DFT results

Calculations on orthorhombic VCu₂Rb₂Te₄ (No. 21) with r²SCAN+rVV10 yield a V spin moment magnitude (with SOC) of 1.44 μB and a total spin magnetic moment with spin-orbit coupling of 1.02 μB per formula unit.
Calculations on PbMnPtO6 (P-31c) with r²SCAN yield a Mn spin moment magnitude (with SOC) of 2.47 μB.
Calculations on HfMnCo2Ir2Ga2 (P-4m2) with r²SCAN yield a Mn spin moment magnitude (with SOC) of 3.34 μB, a Co spin moment magnitude (with SOC) of 1.26 μB and a total spin magnetic moment with spin-orbit coupling of 5.17 μB per formula unit.
With r²SCAN+rVV10, we obtain for RbPuCl5 (C2/c) a Pu spin moment magnitude (with SOC) of 3.64 μB and a total spin magnetic moment with spin-orbit coupling of 3.85 μB per formula unit.
With r²SCAN, we obtain for monoclinic Cr₅UP₃ (No. 11) a U spin moment magnitude (with SOC) of 1.75 μB.
Calculations on trigonal HgCuKF₆ (No. 149) with r²SCAN yield a Cu spin moment magnitude (with SOC) of 1.21 μB and a total spin magnetic moment with spin-orbit coupling of 2.00 μB per formula unit.
Calculations on tetragonal MnCuCs₂I₆ (No. 139) with r²SCAN+U+rVV10 yield a Cu spin moment magnitude (with SOC) of 0.27 μB, a Mn spin moment magnitude (with SOC) of 4.45 μB and a total spin magnetic moment with spin-orbit coupling of 4.05 μB per formula unit.
With r²SCAN, we obtain for CsOsF6 (R-3m) an Os spin moment magnitude (with SOC) of 1.37 μB.
With r²SCAN, we obtain for UIrGa5 (P4/mmm) a U spin moment magnitude (with SOC) of 1.99 μB.
Calculations on Rb3BaAc2O6 (C2/m) with r²SCAN yield an O spin moment magnitude (with SOC) of 0.14 μB and a total spin magnetic moment with spin-orbit coupling of 0.88 μB per formula unit.
Calculations on Li2YbTa2O7 (I4/mmm) with r²SCAN yield an Yb spin moment magnitude (with SOC) of 0.08 μB and a total spin magnetic moment with spin-orbit coupling of 0.08 μB per formula unit.
With r²SCAN, we obtain for rhombohedral LuCmN₂ (No. 166) a Cm spin moment magnitude (with SOC) of 6.26 μB and a total spin magnetic moment with spin-orbit coupling of 6.82 μB per formula unit.